Simulation summary

Compound & Symmetry & System & Theory & Remark & Result \\
\hline
rhombohedral MgVBr$_{6}$ & R$\bar{3}$ & under biaxial strain of +1.5% in the (0001) plane & PBEsol+DMFT & - & largest long-lived d-shell local moment in the paramagnetic state 1.177 Bohr magnetons; max. d-shell μ$_{inst}$ 1.869 Bohr magnetons; ratio of the quasiparticle effective mass to the band mass 2.354 \\
cubic Sr$_{3}$NiO$_{4}$ & Pm$\bar{3}$m & - & PBEsol+DMFT & not the ground state & largest long-lived d-shell local moment in the paramagnetic state 1.944 Bohr magnetons; max. d-shell μ$_{inst}$ 1.960 Bohr magnetons \\
orthorhombic CoAu$_{4}$Cu$_{3}$ & Pmmm & - & PBEsol+DMFT & - & largest long-lived d-shell local moment in the paramagnetic state 1.821 Bohr magnetons; max. d-shell μ$_{inst}$ 1.942 Bohr magnetons \\
infinite-layer SrCuO$_{2}$ & - & uniaxial strain ε = +0.75% along [001] & PBEsol+DMFT & - & largest long-lived d-shell local moment in the paramagnetic state 0.169 Bohr magnetons; max. d-shell μ$_{inst}$ 0.751 Bohr magnetons; ratio of the quasiparticle effective mass to the band mass 1.617 \\
hexagonal MoIrSi & P$\bar{6}$2m & - & PBEsol+DMFT & - & largest long-lived d-shell local moment in the paramagnetic state 0.403 Bohr magnetons; max. d-shell μ$_{inst}$ 1.819 Bohr magnetons; ratio of the quasiparticle effective mass to the band mass 1.333 \\
monoclinic Ti$_{2}$ZrMoS$_{8}$ & P2/m & uniaxial [100] strain of -2.25%, laterally clamped & PBEsol+DMFT & - & largest long-lived d-shell local moment in the paramagnetic state 0.633 Bohr magnetons; max. d-shell μ$_{inst}$ 1.906 Bohr magnetons; ratio of the quasiparticle effective mass to the band mass 1.402 \\
tetragonal VRuCoIn & P4mm & - & PBEsol+DMFT & - & largest long-lived d-shell local moment in the paramagnetic state 0.682 Bohr magnetons; max. d-shell μ$_{inst}$ 1.804 Bohr magnetons; ratio of the quasiparticle effective mass to the band mass 1.830 \\
monoclinic VMo$_{3}$S$_{7}$Se & Cm & constrained to the TaMo$_{3}$S$_{7}$Se lattice & PBEsol+DMFT & - & largest long-lived d-shell local moment in the paramagnetic state 0.273 Bohr magnetons; max. d-shell μ$_{inst}$ 1.797 Bohr magnetons; ratio of the quasiparticle effective mass to the band mass 1.209 \\
trigonal Hf$_{3}$Zr$_{2}$RuN$_{6}$ & P3m1 & - & PBEsol+DMFT & - & largest long-lived d-shell local moment in the paramagnetic state 0.109 Bohr magnetons; max. d-shell μ$_{inst}$ 1.541 Bohr magnetons; ratio of the quasiparticle effective mass to the band mass 1.061 \\
orthorhombic ScPtCoCu & Pmmm & - & PBEsol+DMFT & - & largest long-lived d-shell local moment in the paramagnetic state 0.611 Bohr magnetons; max. d-shell μ$_{inst}$ 1.462 Bohr magnetons; ratio of the quasiparticle effective mass to the band mass 1.846 \\
rhombohedral Mg$_{2}$NiGaO$_{6}$ & R3 & under biaxial strain of +1% in the (0001) plane & PBEsol+DMFT & - & largest long-lived d-shell local moment in the paramagnetic state 0.066 Bohr magnetons; max. d-shell μ$_{inst}$ 1.209 Bohr magnetons; ratio of the quasiparticle effective mass to the band mass 1.048 \\
tetragonal NiAu$_{5}$Ag$_{2}$ & I4/mmm & - & PBEsol+DMFT & - & largest long-lived d-shell local moment in the paramagnetic state 0.422 Bohr magnetons; max. d-shell μ$_{inst}$ 1.000 Bohr magnetons; ratio of the quasiparticle effective mass to the band mass 1.781 \\